r²SCAN gives Va(Ge)^0 in Y2GeO5 (C2/c, no. 15) (Ge-rich conditions) a formation energy of 9.54 eV. r²SCAN gives Va(Nb)^0 in SrNb4O6 (P4/mmm, no. 123) (Wyckoff 1d, x = 0.5, y = 0.5, z = 0.5, niobium-rich growth conditions) a formation energy of 1.52 eV.